CaYCu2Sn2 in P-3m1 by SOGGA → average DOS within approximately ±0.2 eV of the Fermi level 0.424 states/eV per atom